Calculated properties

| compound | space group | functional | shear modulus [GPa] | Young's modulus [GPa] | Poisson ratio | density [g/cm³] | hydrostatic bulk modulus [GPa] | universal anisotropy index |
|---|---|---|---|---|---|---|---|---|
| Cu4HfSc | P4/mmm | r2SCAN | 52.5 | 139 | 0.32 | 8.91 | 129 | 1.7 |
| CuNi4La | P-6m2 | r2SCAN | 59.4 | 156 | 0.31 | 8.51 | 140 | 0.14 |
| Pd7Sc | Fm-3m | r2SCAN | 54.6 | 148 | 0.36 | 10.7 | 173 | 1.6 |
| HfB12 | Fm-3m | r2SCAN | 212 | 493 | 0.16 | 5.11 | 242 | 0.39 |
| Al3Pd4Ge | R3 | r2SCAN | 69.9 | 183 | 0.31 | 8.25 | 161 | 0.05 |
| InFe2Ba3O8 | P-3m1 | r2SCAN+U | 44.8 | 116 | 0.29 | 5.73 | 92.8 | 0.37 |
| Ir2ZnTe4 | Fd-3m | r2SCAN+rVV10 | 39.8 | 103 | 0.30 | 9.10 | 86.0 | 0.08 |
| AlNiGd | P-62m | r2SCAN | 38.5 | 102 | 0.32 | 7.35 | 93.5 | 0.65 |
| InCu2Se2S | Cc | r2SCAN | 21.9 | 59.4 | 0.36 | 5.47 | 69.5 | 1.1 |
| La2As | I4/mmm | r2SCAN+rVV10 | 38.8 | 96.6 | 0.24 | 6.84 | 62.4 | 0.13 |
| Zr2MgSc3 | P4/mmm | r2SCAN | 30.5 | 78.4 | 0.29 | 3.98 | 61.2 | 1.5 |
| TiNi6Zn | P4/mmm | r2SCAN | 95.1 | 247 | 0.30 | 8.63 | 203 | 0.95 |
| Tl2Co(H2P2O7)2·2H2O | P-1 | r2SCAN+U | 11.4 | 29.4 | 0.29 | 3.83 | 22.6 | 2.2 |
| BiSnNb | Fddd | r2SCAN | 64.6 | 160 | 0.24 | 9.93 | 101 | 0.04 |